DFT results

With r2SCAN on HSE06 geometries, we obtain for Ir_Zr in monoclinic zirconium oxide [P21/c, #14] (charge 0, spin 1/2, about C1 symmetry, nucleus: Zr with 7 O at 2.06 to 2.32 Å, 3.36 Å from the atom with the most spin) (remark: hardly checked against measurements for such a metal; the isotropic part lacks core polarization; in a test radical the isotropic part was over 25% off the all-electron value) an axial hyperfine parameter b of ⁹¹Zr (defined by A∥ = a + 2b) of -1.07 MHz.